{"formula": "Co4Rh", "sg": "R-3m", "xc": "PET-OMat-S (machine-learned potential)", "remark": "without LO-TO splitting", "top zone-centre optical mode [cm^-1]": 260}
{"formula": "BInP2", "sg": "R3m", "case": "(0001) biaxial strain, ε = -1.2%", "xc": "DFT-PBE", "lattice constant a [Å]": 3.639, "cell length c [Å]": 19.03, "crystal density [g/cc]": 4.283, "mean nearest-neighbour distance [Å]": 2.129, "shortest P nearest-neighbour distance [Å]": 1.941, "longest P–X distance (X = first-shell neighbor) [Å]": 2.185}
{"formula": "Al8BaSr", "sg": "Cmmm", "case": "under uniaxial strain of +1.6% in the [100] direction", "xc": "DFT-PBE", "cell volume per atom [Å3/atom]": 23.3}
{"formula": "HfN2Ti", "sg": "C2/m", "case": "C2/m atomic arrangement", "xc": "DFT-r2SCAN", "lattice constant a [Å]": 10.33, "unit-cell parameter b [Å]": 3.113, "cell length c [Å]": 8.791, "crystal density [g/cc]": 9.934, "mean nearest-neighbour distance [Å]": 2.137, "β (conventional cell) [deg]": 115.5}